HSE06 predicts that the (101) surface plane of Ca4BiSbO (space group I4mm) (outermost layer Ca, subsurface Sb, from the bulk band edges) has an ionization energy of 3.34 eV. RPA+ on HSE06's orbitals predicts that migration of the Pd interstitial in gallium nitride (GaN) (charge state +2, unpaired electrons: 2) (remark: If the spin changes on the way, to 0 unpaired electrons, the barrier in r2SCAN could be as low as 0.41 eV; If the spin changes on the way, to 0 unpaired electrons, the barrier in HSE06 could be as low as 0.44 eV; this method missed its lab check) has a migration barrier (within the (0 0 1) plane) of 0.72 eV. r²SCAN+rVV10 predicts that the (110) surface plane of chalcopyrite cadmium germanium arsenide (outermost layer As, subsurface CdGe) has an outer atoms move out from slab middle (As) of 0.38 Å. r2SCAN predicts that the (0001) surface plane of LuAuSi (space group P-6m2) (outermost layer Au, subsurface Si) has a work function of 4.44 eV. HSE06 predicts that Zr on In's site in InBr3 (space group R-3) has a transition level above valence band (+1/0) of 3.02 eV, a transition level below conduction band (+1/0) of 0.78 eV, a transition level above valence band (0/-1) of 3.49 eV and a transition level below conduction band (0/-1) of 0.31 eV. r2SCAN gives the (10-11) surface of Zr5AlSb3 (space group P63/mcm) (ending in half a plane of Al over Zr) a work function of 3.70 eV. HSE06 gives substitutional Al on the Hf site (Al_Hf) in hafnium(IV) nitride (Hf3N4) (space group C2/m) (on the 4i (0.23, 0, 0.73) site) a transition level above valence band (+3/-1) of 0.70 eV and a transition level below conduction band (+3/-1) of 1.19 eV. r²SCAN+U predicts that the (11-23) surface of TbFe3(BO3)4 (space group R32) (ending in O (out of BO) over half a plane of B, Tb, O (out of 3 O), O, O, half a plane of Fe, BO, 2 O, half a plane of O and Fe and, on the other side, ending in half a plane of O over half a plane of Fe, B, 2 O, 2 O (out of 3 O), half a plane of B, Fe, 2 O, 2 O, B (out of BO) and 2 Fe) has a mean surface energy of 1.02 J/m², a filled surface states above valence top of 0.68 eV, an empty surface states below conduction bottom of 0.45 eV and a mean tensile surface stress averaged over directions of 1.1 N/m.